CuSc15O16(SeO3)8 (space group P1) by r²SCAN => E_form -2.61 eV/atom
Co15CuB16 (space group Pm) by r²SCAN => density 7.62 g/cm³, atomization energy per atom 5.68 eV/atom, density of states at the Fermi level 0.215 per eV per atom
CrCo31Si15B (space group Pm) by r²SCAN => E_form -0.27 eV/atom
Y6GeTe5 (space group P-3m1) by r2SCAN+D4 => magnetic moment per atom 0.00 μ_B/atom
CuAl2TaN4 (space group P-3m1) by r²SCAN => density 6.47 g/cm³, E_hull (compound itself excluded from the hull) 102 meV/atom, atomization energy per atom 5.91 eV/atom
Na2SiTe3 (space group P42/mcm) by r²SCAN => density 3.36 g/cm³, atomization energy per atom 2.73 eV/atom
PbGa2O4 (space group Ama2) by HSE06 => magnetic moment per atom 0.00 μ_B/atom
Ba7Ru8O32 (space group P-4) by r²SCAN (remark: the magnetic order is undecided) => net magnetization 0.20 T, magnitude of the spin polarisation P at the Fermi energy 100 %, energetic preference for ferromagnetism over the lowest-lying alternative ordering -1 meV per magnetic atom
La3Ti4O12 (space group Im-3) by r²SCAN => density 5.60 g/cm³, E_hull (compound itself excluded from the hull) 23 meV/atom, atomization energy per atom 6.96 eV/atom, density of states at the Fermi level 0.23 per eV per atom
ZrMnNi4(111) (space group F-43m) by RPBE (remark: on the Mn side of (111), next to Mn, Ni and Zr) => RPBE energy barrier for dissociative chemisorption of N2(g) 0.84 eV, DFT-RPBE N2 dissociation barrier relative to the adsorbed molecule 1.26 eV, N2 dissociation TS energy (RPBE) 0.84 eV, final-state energy E_FS for N2 dissociation (adjacent fragments, RPBE) -1.08 eV
Si2TeSe3 (space group P4_2nm) by r2SCAN+rVV10 => volume per atom 26.4 A^3/atom
HfTi3C3N(01-18) (space group R3m) by RPBE (remark: on the second side of (01−18), N next to Hf, H to C and Hf) => RPBE energy barrier for dissociative chemisorption of NH3(g) 0.17 eV, DFT-RPBE NH3 dissociation barrier relative to the adsorbed molecule 0.83 eV, NH3 dissociation TS energy (RPBE) 0.17 eV
InMo3Te3 (space group P63/m) by r2SCAN+rVV10 => E_form -0.28 eV/atom
La5ThW2O13Cl5 (space group P-1) by r2SCAN+rVV10 => E_form -3.30 eV/atom
rhombohedral lanthanum oxyfluoride by r2SCAN+U ΔSCF, scaled to measurement => estimated energy of the first Ce³⁺ 4f–5d absorption band 3.45 eV
K2Ca4Si8O21 (space group P-1) by r²SCAN => compression modulus 72 GPa
BaSc8C4 (space group P2_1/m) by r²SCAN => volume per atom 22.2 A^3/atom
Ba2LaTaO6 (space group P2_1/c) by HSE06 => calculated bandgap 5.11 eV
HgMo3Te3 (space group P63/m), (11-20) surface by r²SCAN => H adsorption energy (r2SCAN) 0.23 eV
layered perovskite BaLa2In2O7 by HSE06 => magnetic moment per atom 0.00 μ_B/atom
Be4TeS3 (space group Pmn2_1) by HSE06 => E_form -0.96 eV/atom
InGaTe2 (space group R3m) by HSE06 => calculated bandgap 1.82 eV
LiAgZn4Al2O8(010) (space group Pc) by r²SCAN => surface formation energy 1.01 J/m^2
ZnAl3(110) (space group Pm-3m) by r²SCAN => surface formation energy 0.96 J/m^2
Lu2YSiC (space group Cmcm) by r²SCAN => E_form -0.61 eV/atom
Rb3Ca2SbO6(001) (space group C2/m) by r²SCAN => surface formation energy 0.56 J/m^2
WAsPSe2 (space group P3m1) by r2SCAN+rVV10 => E_form -0.33 eV/atom
OsW23N48 (space group C222) by r2SCANh => density 5.72 g/cm³, E_hull (compound itself excluded from the hull) 233 meV/atom
Ca2NiAu (space group P-1) by r²SCAN => volume per atom 23.6 A^3/atom
SrPdSi(110) (space group P2_13) by r²SCAN => surface formation energy 1.09 J/m^2
Ti4SiN2 (space group Cmcm) by r²SCAN => E_form -1.44 eV/atom
Cd2Ti4N3 (space group P-6m2) by r²SCAN => volume per atom 12.7 A^3/atom